{"formula": "4H-SiC", "sg": "P63mc", "case": "Sc–Sc defect pair (Sc_{Si}–Sc_{Si}), 4H polytype, charge -1, spin 1/2, on the quasi-cubic site of Si and the quasi-cubic site of Si, about C1 symmetry, nucleus: C with 2 Si at 1.81 to 1.82 Å and 2 Sc at 2.09 to 2.12 Å, with the most spin", "xc": "DFT-HSE06", "¹³C hyperfine tensor eigenvalue with the smallest absolute value [MHz]": -13.1, "principal ¹³C hyperfine coupling constant of intermediate magnitude [MHz]": -15.1, "largest-magnitude principal value of the ¹³C hyperfine tensor [MHz]": 148, "core-polarization correction to the ¹³C Fermi-contact hyperfine coupling [MHz]": -62.2}
{"formula": "C", "sg": "Fd-3m", "case": "Be–H defect pair (Be_{C}–H_{i}), charge 0, spin 1/2, about Cs symmetry, nucleus: C with 1 H at 1.10 Å, 3 C at 1.52 to 1.54 Å and 1 Be at 1.87 Å, 2.75 Å from the atom with the most spin", "xc": "DFT-HSE06", "remark": "probably depends on the cell's size", "¹³C hyperfine tensor eigenvalue with the smallest absolute value [MHz]": -0.18, "principal ¹³C hyperfine coupling constant of intermediate magnitude [MHz]": -0.20, "largest-magnitude principal value of the ¹³C hyperfine tensor [MHz]": 19.2, "core-polarization correction to the ¹³C Fermi-contact hyperfine coupling [MHz]": -7.00}